Simulation summary

4H-SiC(000-1) with a HfGa2 overlayer
functional: r2SCAN meta-GGA
areal energy density of the interface: 1.86 J m-2

silicon(001) with a trivanadium silicide overlayer, with Au segregation
functional: r2SCAN meta-GGA
areal energy density of the interface: 1.06 J m-2

HgCdS (62.5% Hg)/ZnMgSe (43.75% Zn) heterostructure, strained to InP (001)
functional: HSE06+SOC
conduction-band edge of Zn0.4375Mg0.5625Se above that of Hg0.625Cd0.375S: 1.620 eV
valence-band edge of Hg0.625Cd0.375S above that of Zn0.4375Mg0.5625Se: 0.298 eV
calculated E_g(Hg0.625Cd0.375S): 0.926 eV
calculated E_g(Zn0.4375Mg0.5625Se): 2.843 eV

InGaAs2(001) with a Ca2In overlayer
functional: r2SCAN meta-GGA
areal energy density of the interface: -1.34 J m-2